Computed values

[r²SCAN] SrRuF6 (No. 2): abs(C_Q) for Ru = 248 MHz, maximum ruthenium nuclear quadrupole resonance (NQR) frequency = 74.3 MHz
[r2SCAN+U+rVV10] CsTlNiBr6 (No. 149): abs(C_Q) for Br = 189 MHz, maximum bromine nuclear quadrupole resonance (NQR) frequency = 103 MHz
[r2SCAN+rVV10] Ba2CuAgSb2 (No. 187): abs(C_Q) for Cu = 40.0 MHz, maximum copper nuclear quadrupole resonance (NQR) frequency = 20.0 MHz, principal EFG component V_zz at the Ag site = 20.2 ×10²¹ V/m², η_Q(Ag) = 0.00
[r²SCAN] Zr2Rh5Sb (No. 55): abs(C_Q) for Sb = 128 MHz, maximum antimony nuclear quadrupole resonance (NQR) frequency = 35.6 MHz